Simulation summary

## YURh6B2 (space group Fm-3m)
DFT (PBE) results
largest atomic moment: 1.51 μB
magnetisation: 0.10 T
size of the spin polarisation at Fermi level: 83 %
lead of parallel spins over the best other order: 73 meV per magnetic atom

## KSrCuMoO6 (space group F-43m)
DFT (r2SCAN) results
largest atomic moment: 0.98 μB
magnetisation: 0.00 T
lead of parallel spins over the best other order: -138.7 meV per magnetic atom

## InOsTcO6 (space group P-421m)
DFT (r2SCAN) results
largest atomic moment: 1.49 μB
magnetisation: 0.00 T
lead of parallel spins over the best other order: -154.9 meV per magnetic atom

## TlMnPO4 (space group P63)
r²SCAN+U results
largest atomic moment: 4.06 μB
magnetisation: 0.00 T
lead of parallel spins over the best other order: -3 meV per magnetic atom

## LiEuCdIn (space group F-43m)
DFT (r2SCAN) results
largest atomic moment: 6.88 μB
magnetisation: 0.00 T
size of the spin polarisation at Fermi level: 0.0 %
lead of parallel spins over the best other order: -8 meV per magnetic atom

## Mn3Ni8Sb5 (space group Pm-3m)
DFT (r2SCAN) results
largest atomic moment: 3.92 μB
magnetisation: 0.67 T
size of the spin polarisation at Fermi level: 3 %
lead of parallel spins over the best other order: 51 meV per magnetic atom

## Th3U2Pd2Pt13 (space group P4/mmm)
r²SCAN+rVV10 results
remark: the magnetic order is undecided
largest atomic moment: 2.11 μB
magnetisation: 0.15 T
size of the spin polarisation at Fermi level: 86 %
lead of parallel spins over the best other order: 0.0 meV per magnetic atom

## TlCuCoWO6 (space group P-1)
r²SCAN+U results
largest atomic moment: 0.66 μB
magnetisation: 0.00 T
lead of parallel spins over the best other order: -0.7 meV per magnetic atom